{"compound": "Sr2La4Sn3O2 (101) surface", "space_group": "I4/mmm", "system": "film thickness 4.8 Å", "method": "MACE-MPA-0 (machine-learned potential)", "surface energy per unit area [J/m^2]": 0.65}
{"compound": "Ca2Pt2Cd", "system": "(010) film, about 9 Å thick, with Ni for the outermost Pt", "method": "BLYP", "near-Fermi-level density of states (DOS, window half-width ≈ 0.2 eV) [states/eV per atom]": 0.447}
{"compound": "LaSF (11-20) surface", "space_group": "P-6m2", "system": "film thickness 16.4 Å", "method": "HSE06", "theoretical energy gap [eV]": 2.73, "measured": "bulk LaSF (tetragonal, PbFCl type, P4/nmm): optical gap = 3.0 eV (diffuse reflectance)"}
{"compound": "cubic perovskite BaNbO3", "space_group": "Pm-3m", "method": "HSE06", "near-Fermi-level density of states (DOS, window half-width ≈ 0.4 eV) [states/eV per atom]": 0.212}
{"compound": "In3Se4", "space_group": "R-3m", "system": "Mo_In (6-fold site), 1 out of 12", "method": "PET-OMat-S (machine-learned potential)", "remark": "doubtful: it includes the strain energy of another functional's geometry", "substitution energy E_sub [eV]": 1.31}
{"compound": "ordered Cd0.25Zn0.5Hg0.25S0.25Te0.75", "space_group": "Amm2", "method": "r2SCAN", "electron effective mass m* [m₀]": 0.10}
{"compound": "Ca2MnRe3O16", "space_group": "Cm", "method": "r2SCAN+D3(BJ)", "hole effective mass (harmonic mean over directions) [m₀]": 5.070, "ΔE_mix vs. P-3m1 CaMn2O8 and P-3m1 CaRe2O8 [meV/atom]": 1.023}
{"compound": "InGaSb2", "space_group": "Pm", "system": "neutral In vacancy (site 3 of 3), 24-atom cell", "method": "HSE06", "theoretical HOMO-LUMO gap [eV]": 0.000}
{"compound": "DyAl2Si2", "space_group": "P-3m1", "method": "r2SCAN", "remark": "not the ground state", "ΔH_f [eV/atom]": -0.44}
{"compound": "TiNiGe half-Heusler", "method": "PBEsol", "lowest zone-center optical phonon frequency (negative if imaginary) [cm^-1]": 246.6, "mean electronic dielectric constant ε_∞": 21.69, "long-wavelength index of refraction (isotropic average)": 4.657, "n_e − n_o": 0.000}
{"compound": "ordered CaAu2In0.5Al1.5", "space_group": "P-4m2", "system": "neutral Ca_i, supercell of 30 atoms", "method": "HSE12s", "near-Fermi-level density of states (DOS, window half-width ≈ 0.4 eV) [states/eV per atom]": 0.353}
{"compound": "Re3As7", "space_group": "Im-3m", "system": "Sn substituting for As (next to 1 As and 3 Re), 1 in 28", "method": "PBEsol", "near-Fermi-level density of states (DOS, window half-width ≈ 0.4 eV) [states/eV per atom]": 0.415}
{"compound": "perovskite YTiO3", "space_group": "Pnma", "system": "P_O (5-fold site), 1 out of 24", "method": "r2SCAN+D3(BJ)-ATM", "remark": "doubtful: it includes the strain energy of another functional's geometry", "substitution energy E_sub [eV]": 6.34}
{"compound": "antiperovskite Sc3InN", "space_group": "Pm-3m", "system": "Ga substituting for In, 1 in 7", "method": "r2SCAN", "cell length a [Å]": 4.443, "mean dopant-site bond length (CN = 12) [Å]": 3.110, "change in average atomic volume [%]": -0.814}
{"compound": "Cs2CuAuI6", "space_group": "I4/mmm", "system": "(100) surface, 16.1 Å film", "method": "HSE06", "average nearest-neighbor distance ⟨d_NN⟩ [Å]": 2.885, "z_max − z_min of the slab's atomic positions [Å]": 16.27, "separation of the closest pair of atoms [Å]": 2.437}
{"compound": "C15 HfCr2", "system": "neutral V_Cr, supercell of 24 atoms", "method": "AM05", "near-Fermi-level density of states (DOS, window half-width ≈ 0.4 eV) [states/eV per atom]": 1.009}
{"compound": "Ba3Se2Po", "space_group": "P-3m1", "system": "(10-10) surface, 16.4 Å film", "method": "r2SCAN", "valence band maximum below the vacuum level [eV]": 3.96}
{"compound": "Cr3MoFe16Rh4", "space_group": "P-43m", "method": "r2SCAN", "remark": "doubtful", "atomic volume [Å³ per atom]": 13.0}
{"compound": "PtAg3", "space_group": "Pm-3m", "system": "Cu_Ag, 1 out of 24", "method": "r2SCAN", "near-Fermi-level density of states (DOS, window half-width ≈ 0.4 eV) [states/eV per atom]": 0.297}
{"compound": "CoAg2Cu3 (11-20) surface", "space_group": "P-3m1", "system": "film thickness 8.0 Å", "method": "HSE12s", "remark": "doubtful: the cells may be in different spin or electronic states, so their differences needn't come from the stated change", "WF [eV]": 4.13}
{"compound": "AgSnBi", "space_group": "R-3m", "system": "(10-11) surface, 11.5 Å film", "method": "r2SCAN", "surface energy per unit area [J/m^2]": 0.49}
{"compound": "Cu2GeS3 (010) surface", "space_group": "Fdd2", "system": "film thickness 16.7 Å", "method": "HSE06", "electron affinity χ [eV]": 4.31}
{"compound": "Ag5Al", "space_group": "P4/mmm", "system": "neutral V_Ag (site 3 of 3), supercell of 24 atoms", "method": "r2SCAN+D3(BJ)", "near-Fermi-level density of states (DOS, window half-width ≈ 0.4 eV) [states/eV per atom]": 0.285}
{"compound": "NbRuCu", "space_group": "I4mm", "system": "(110) surface, 6.8 Å film", "method": "SevenNet-l3i5 (machine-learned potential)", "surface energy per unit area [J/m^2]": 1.98}